TASK on r2SCAN geometries run on tetragonal SnO2 (P42/mnm) doped with 5.7×10²⁰ cm⁻³ Se (1.04% of the O sites), neutral dopant superlattice, lattice fixed at the undoped r2SCAN value, C_s site, without SOC (remark: not checked against measurements; another form is close in energy, and other methods may prefer it) finished: electron–dopant coupling strength (RMS matrix element × cell volume, Δk = 0.57 Å⁻¹, 1.07 eV from the CB edge) = 40 eV Å³